Simulation summary

* rutile GeO2 (P42/mnm) with a 2.08% H fraction on the O sublattice (1.5×10²¹ cm⁻³), periodic charge-neutral doping, pristine r2SCAN lattice constants, SOC not included: HSE06 on r2SCAN geometries (remark: not checked against measurements) ΔE_VBM (doped minus undoped, host cores aligned) -0.070 eV, unfolded spectral weight of the valence band maximum 96 %, hydrogen character of the valence band edge 0.0 %, ΔEC on doping (host-core aligned) 0.114 eV, Bloch spectral weight of the CB edge 95 %, H character of the CBM 1.3 %
* 3C polytype of SiC (F-43m) with selenium substituting for 3.12% of the silicon at a dopant density of 1.5×10²¹ cm⁻³, non-SOC calculation, ordered array of charge-neutral dopants, undoped r2SCAN cell parameters, dopant point group -43m: HSE06 on r2SCAN geometries (remark: not checked against measurements; another form is close in energy, and other methods may prefer it) ΔE_VBM (doped minus undoped, host cores aligned) -0.092 eV, unfolded spectral weight of the valence band maximum 99 %, selenium character of the valence band edge 0.5 %, ΔEC on doping (host-core aligned) -0.205 eV, Bloch spectral weight of the CB edge 98 %, Se character of the CBM 7.2 %
* AlN (P63mc) with Te on 6.25% of the N sites (3.0×10²¹ cm⁻³), periodic array of neutral dopants, at the undoped r2SCAN lattice, no spin-orbit coupling: HSE06 on r2SCAN geometries (remark: not checked against measurements; the structure may be peculiar to so small a cell) ΔE_VBM (doped minus undoped, host cores aligned) 0.530 eV, unfolded spectral weight of the valence band maximum 54 %, tellurium character of the valence band edge 33 %, VB edge exchange splitting (minority spin minus majority spin) 0.021 eV
* 3C polytype of SiC (F-43m) with selenium substituting for 6.25% of the carbon at a dopant density of 3.0×10²¹ cm⁻³, periodic charge-neutral doping, pristine r2SCAN lattice constants, SOC not included: TASK on r2SCAN geometries (remark: not checked against measurements) ΔE_VBM (doped minus undoped, host cores aligned) -0.151 eV, unfolded spectral weight of the valence band maximum 98 %, selenium character of the valence band edge 7.9 %, ΔEC on doping (host-core aligned) -0.419 eV, Bloch spectral weight of the CB edge 98 %, Se character of the CBM 4.5 %
* SiGe (F-43m) with Be on 3.12% of the Si sites (7.3×10²⁰ cm⁻³), ordered alloy, periodic array of neutral dopants, at the undoped r2SCAN lattice, no spin-orbit coupling: HSE06 on r2SCAN geometries (remark: not checked against measurements) ΔE_VBM (doped minus undoped, host cores aligned) 0.226 eV, unfolded spectral weight of the valence band maximum 95 %, beryllium character of the valence band edge 3.0 %, ΔEC on doping (host-core aligned) 0.090 eV, Bloch spectral weight of the CB edge 99 %, Be character of the CBM 0.4 %
* In:CdSe in the wurtzite (P6₃mc) phase at [In] = 1.1×10²¹ cm⁻³ (6.25% of the Cd sites), regular array of uncharged dopant atoms, r2SCAN+rVV10-optimized cell of the undoped host, spin-orbit effects omitted: TASK on r2SCAN geometries (remark: not checked against measurements) ΔE_VBM (doped minus undoped, host cores aligned) -0.042 eV, unfolded spectral weight of the valence band maximum 96 %, indium character of the valence band edge 0.3 %, ΔEC on doping (host-core aligned) -0.319 eV, Bloch spectral weight of the CB edge 82 %, In character of the CBM 16 %
* InAlP2 (P-4m2) with S on 3.12% of the P sites (6.8×10²⁰ cm⁻³), ordered alloy, periodic array of neutral dopants, at the undoped r2SCAN lattice, no spin-orbit coupling: r²SCAN (remark: not checked against measurements) ΔE_VBM (doped minus undoped, host cores aligned) -0.059 eV, unfolded spectral weight of the valence band maximum 98 %, sulfur character of the valence band edge 1.1 %, ΔEC on doping (host-core aligned) -0.049 eV, Bloch spectral weight of the CB edge 93 %, S character of the CBM 2.7 %
* hexagonal 2H-WS2 (P63/mmc) with W sites 3.12% occupied by V (5.7×10²⁰ dopants/cm³), layered bulk, neutral dopants in a periodic supercell, undoped r2SCAN+rVV10 lattice parameters, without SOC: r2SCAN on r2SCAN+rVV10 geometries (remark: not checked against measurements) ΔE_VBM (doped minus undoped, host cores aligned) 0.073 eV, unfolded spectral weight of the valence band maximum 97 %, vanadium character of the valence band edge 6.4 %, ΔEC on doping (host-core aligned) 0.031 eV, Bloch spectral weight of the CB edge 99 %, V character of the CBM 3.1 %